Simulation summary

With LDA, we obtain for a neutral Se<sub>i</sub> center in MnCr<sub>2</sub>Se<sub>4</sub> (P-1, #2) (28-site supercell) (remark: doubtful) a net spin magnetisation per cell of 0.494 Bohr magnetons and a largest local magnetic moment (spin contribution) of 4.114 Bohr magnetons.